Simulation summary

PBE run on Ba2InBi [#38] finished: formation energy per atom = -0.67 eV per atom